First-principles data

| crystal | case | theory | remark | result |
|---|---|---|---|---|
| the reaction MoCp(CO)2(NO)* → MoCp(CO)(NO)* + CO* on Mo(321) precovered with 1.8 (Cp) per nm² | 1.67 nm² cell | harmonic transition-state theory on rev-vdW-DF2 | this method missed its lab check on clean surfaces' barriers; an adsorbed state may be short-lived; may be too fast, as any rise to the separated fragments isn't counted | log₁₀ of the forward rate constant kf (s⁻¹) at 200 °C 8.0; log₁₀ of the forward rate constant kf (s⁻¹) at 300 °C 8.8; log₁₀ of the forward rate constant kf (s⁻¹) at 400 °C 9.4 |
| reaction PhEt* → cyclo[C(CHCH3)CHCHCHCHCH]* + H* on Ru(10-11) | PhEt: ethylbenzene | harmonic transition-state theory on r2SCAN+rVV10//rev-vdW-DF2 | the same calculation in rev-vdW-DF2 missed its lab check on barriers | log₁₀ of the forward rate constant kf (s⁻¹) at 200 °C 12.9; log₁₀ of the forward rate constant kf (s⁻¹) at 300 °C 13.0; log₁₀ of the forward rate constant kf (s⁻¹) at 400 °C 13.0; log10 of the backward rate constant in site⁻¹ s⁻¹ at 300 °C and unit coverages 6.2; log10 γ at 300 °C, γ = reaction probability per gas-surface collision 0.0 |